First-principles data

| Formula | Symmetry | System | Theory | Distance between the Ru-Ru neighbours that the load stretches most (at 10% tensile strain) [Å] | Distance between the Ru-Ru neighbours that the load stretches most (at 11% tensile strain) [Å] | Distance between the Ru-Ru neighbours that the load stretches most (at 12.5% tensile strain) [Å] | Distance between the Ru-Ru neighbours that the load stretches most (at 15% tensile strain) [Å] |
|---|---|---|---|---|---|---|---|
| Ru | P63/mmc | ordered alloy with Ir on 1 of 16 Ru sites, neutral Ru15Ir cell of symmetry P-6m2, in tension along [0001], other stresses relaxed | DFT (r2SCAN) | 2.893 | 2.966 | 3.063 | 3.160 |